When a sheet of HfZrSn2Se8 is calculated with LDA, the DOS within ~0.2 eV of EF is 0.199 states/eV per atom.
When Co5NiPd2 in P3m1 (+3% biaxial strain in the (0001) plane, other dimensions held) is calculated with r2SCAN, the DOS within ~0.2 eV of EF is 0.846 states/eV per atom, the near-EF spin polarization is -64.74 % and the max. atomic spin moment ms is 2.062 μB.
We ran r2SCAN on Ge3Sn in P3m1 (+1.6% biaxial strain in the (0001) plane) and found that its DOS within ~0.2 eV of EF is 0.049 states/eV per atom.
We ran LDA on As2LaPd2 in I4/mmm (+1% biaxial strain in the (001) plane) and found that its DOS within ~0.2 eV of EF is 0.315 states/eV per atom, its total energy per atom referenced to zero strain is 1.542 meV atom⁻¹ and its average in-plane stress (tensile positive) is 1.240 GPa.